First-principles data

GdCdAlTiO6 (space group #2) by r2SCAN+U -> volume 10.7 Å³/atom
Fe(HF2)F2 (space group #9) by r2SCAN+U -> net magnetic moment μ 0.00 μ_B/atom